crystal, case, functional, remark, average length of the stretching bonds [Å]
a-SiO2 (4.1 OH/nm²), "band of the symmetric Si-Cl stretch of Cl bonded to Si (mixed with the torsion of OH bonded to Si; skeletal bend at Si bonded to two Cl and two O; one mode per cell) at the reacting site after the step O-H* + O-SiCl3* → (O)2SiCl2* + HCl (earlier: SiCl4 binds at O-H and loses Cl as HCl), slab model with a cell area of 1.5 nm²", GGA-PBEsol, "one small patch, and a learned potential made the glass; the product may have lower forms", 2.022